r²SCAN run on Au5Cu3 [Cmmm], neutral Au vacancy (site 2 of 3), 32-atom cell finished: average DOS within approximately ±0.4 eV of the Fermi level = 0.282 states/eV per atom
GGA-PBEsol run on Ta3ZnC2 [P63/mmc], B substituting for C, 1 in 16 finished: average DOS within approximately ±0.4 eV of the Fermi level = 0.374 states/eV per atom
GGA-PBEsol run on Ru2InSn [P4/mmm] finished: average DOS within approximately ±0.4 eV of the Fermi level = 0.589 states/eV per atom
r²SCAN run on Ca2GaBi4 [I4/mmm], neutral Ga-on-Bi antisite, 28-atom cell finished: average DOS within approximately ±0.4 eV of the Fermi level = 0.422 states/eV per atom
GGA-PBEsol run on NbPd5Al [P4/mmm] finished: average DOS within approximately ±0.4 eV of the Fermi level = 0.486 states/eV per atom
HSE06+D3(BJ) run on YTa7Se4 [C2/m], closely spaced dopants finished: average DOS within approximately ±0.4 eV of the Fermi level = 0.412 states/eV per atom
r²SCAN+SOC run on Mg2Pt4AlSi3 [P-4m2], neutral Pt vacancy (V(Pt)) (site 1 of 3), 40 atoms per supercell finished: average DOS within approximately ±0.4 eV of the Fermi level = 0.387 states/eV per atom
GGA-PBEsol run on In4N3P [P3m1], neutral N vacancy (site 2 of 3), 32-atom cell finished: average DOS within approximately ±0.4 eV of the Fermi level = 0.141 states/eV per atom
GGA-PBEsol run on Zr5TaZn4 [P4/mmm], neutral Zn vacancy (next to 1 Ta, 5 Zn and 8 Zr), 40-atom cell finished: average DOS within approximately ±0.4 eV of the Fermi level = 0.835 states/eV per atom
GGA-PBEsol run on La2Au3GaAl4 [C222], Y replacing La (Y(La)), 1-in-6 replacement finished: average DOS within approximately ±0.4 eV of the Fermi level = 0.440 states/eV per atom
r²SCAN run on Ti4ZnGe7 [I-4m2], Si replacing Ge (Si(Ge)) (site 3 of 5), 3.57% Si doping finished: average DOS within approximately ±0.4 eV of the Fermi level = 0.377 states/eV per atom
mBEEF run on Ca2PdCu4Ge3 [P-4m2], neutral Ge self-interstitial (Ge(i)), 30 atoms per supercell finished: average DOS within approximately ±0.4 eV of the Fermi level = 0.364 states/eV per atom